Simulation summary

Compound  Case  Method  Remark  Result
Ge(100)-(2×1), with one H on each dimer atom  etch step (*Ge)2(*GeH)GeH + H2O(g) → (*Ge)(*GeH)GeH(OH) + *GeH (H2O breaking the Ge-Ge back bond), 1.28 nm² cell  rev-vdW-DF2//r2SCAN+rVV10  not checked against measurements  reactant adsorption energy before reaction (negative means binding) -0.21 eV; product energy with respect to the separated reactants 0.75 eV
amorphous InGaZnO4 with 6.9 OH/nm²  reaction O-H* + O-SiH(NMe2)2* → (O)2SiH(NMe2)* + HNMe2 (later ligand exchange; following O-H* + SiH(NMe2)3 → O-SiH(NMe2)2* + HNMe2; the grafted Si is bonded to one O of the surface), 1.16 nm² cell  RPBE//r2SCAN+rVV10  not checked against measurements; may be largely strain; one patch of a glass that a learned potential made  energy change of reaction, final state = separated products 0.50 eV; surface reaction energy excluding product desorption 0.56 eV; energy cost of desorbing the gaseous product from the surface -0.07 eV
B-Nb2O5  antimony atom occupying a niobium lattice site  r²SCAN  -  d_NN(Sb–O) at q = 0 1.92 Å; Sb displacement from the ideal lattice site, charge state 0 0.15 Å
bare C54-TiSi2(001)  reaction Mo(NMe2)4 → Mo(NMe2)3* + NMe2* (Mo(NMe2)4 = tetrakis(dimethylamido)molybdenum), 1.57 nm² cell  optB88-vdW//r2SCAN+rVV10  not checked against measurements; a structure isn't fully relaxed; other bonds change too; the slab has a lower form  adsorbed-product state energy with respect to the isolated reactants (with annealing of the surface) -3.87 eV
Si dangling bond (backed by two Si and one O) with B in place of the Si near the interface of HfO2 on Si(001)  0.5 Å into the Si from interface 1, the upper (001) face of Si against HfO2  HISS  one site in one model; not checked against measurements  passivation reaction energy (negative if exothermic) exchanging atoms with α-rhombohedral B and Si (Fermi level at mid-gap of Si) 0.02 eV
amorphous In-Ga oxide (In:Ga = 1:1)  Ga atom (bonded to 5 O; 3.74 Å from the defect) at interstitial H (charge -1; as H on metal; nearest metals Ga at 1.6 Å, Ga at 2.0 Å, Ga at 2.8 Å, In at 3.2 Å and In at 3.2 Å)  r²SCAN  such values missed their lab check; a learned potential made the glass; usually not the lowest form at this charge  ⁷¹Ga quadrupole coupling constant (C_Q) 19.1 MHz; EFG tensor asymmetry 0.85
amorphous Si3N4 film surface with NH2 and NH site densities of 4.3 and 4.3 nm⁻², respectively  tricarbonyl(trimethylenemethane)ruthenium adsorbed on a full inhibitor layer of benzotriazole (bound by benzotriazole + NH2* → C6H4N3* + NH3; 3.4 per nm²), 1.16 nm² cell, gas at 10 Pa  transition-state theory on r2SCAN+rVV10  not checked against measurements; one patch of a glass that a learned potential made; the slab has a lower form; with estimated vibrations  lg θ_eq for molecular adsorption at 250 °C, with no reactions considered -8.6
interstitial hydrogen near the interfaces of a Hf0.5Zr0.5O2/SiO2 bilayer dielectric on Si(001)  6.5 Å into the Si from interface 1, the upper (001) face of Si against SiO2, bonded to 2 Si at charge +1, bonded to 1 Si at charge -1  HSE  one site in one model; this method missed its lab check  isotropic HFCC (29Si) of the atom with the largest spin population, charge state 0 -123.7 MHz